Simulation summary

We ran r²SCAN on an isolated Cu solute atom in Rb₂Cs (Fd3̄m, cubic) and found that its enthalpy of dissolution per Cu atom is 1.13 eV, its dissolution energy of copper at saturation is 1.13 eV, its V(cell with one Cu solute) − V(pristine cell) is -108.1 Å3 and its solution enthalpy difference (at saturation minus from the element) is 0.00 eV.

We ran DD-r²SCANH with spin-orbit coupling on CuRbCsAs (Pmn2₁, orthorhombic) and found that its calculated band gap E_g is 1.33 eV.